Simulation summary

1. (0 0 1) Zn2Ba2B6O13 surface (#2), top layer O, then Zn, from the bulk band edges: HSE06 ionization energy 7.77 eV
2. rhombohedral NaAsF6 (R-3), (10-14) surface, ending in F over F, from the bulk band edges: HSE06 ionization energy 11.71 eV
3. (0 1 0) LaP2 surface (#9), top layer P, then La, from the bulk band edges: HSE06 ionization energy 3.94 eV
4. (0 1 0) BiGd3O7 surface (#2), top layer 3 O, then Gd, from the bulk band edges: r2SCAN ionization energy 6.05 eV